First-principles data

Formula	System	Method	Remark	Harmonic vibrational frequency [cm-1]	Harmonic frequency ω of the deuterated analog (D for H) [cm-1]
OH-terminated amorphous SiO$_{2}$ (4.1 OH nm⁻²)	band of the torsion of OH bonded to Hf (one mode per cell) at the reacting site before the step O-H* + O-Hf(OH)3* → (O)2Hf(OH)2* + H2O (earlier: HfCl4 binds at O-H and loses Cl as HCl, then H2O replaces the grafted group's Cl with OH, releasing HCl (three times)), slab model with a cell area of 1.5 nm²	r²SCAN+rVV10	such values missed their lab check in r2SCAN+rVV10; one small patch, and a learned potential made the glass; less sure, as it couples to atoms that were held	498	360